Computed values

Within r2SCAN+rVV10, the reaction Ge-S + H2 → Ge-H + H-S of one molecule with one Ge-S bond in GeS₂ in the amorphous state (encounter complex at a reactive Ge–S bond of 2.14 Å, one chosen for a low product, attacked Ge bound to 3 S, leaving S bound to 2 Ge, angle 104° to the bond) (remark: a learned potential made the glass) is found to have a distance from the attacked Ge to the leaving S of 2.14 Å, a distance from the attacked Ge to the molecule's attacking H of 5.54 Å, a distance from the molecule's attacking H to the transferred H of 0.75 Å and a distance from the leaving S to the transferred H of 5.79 Å.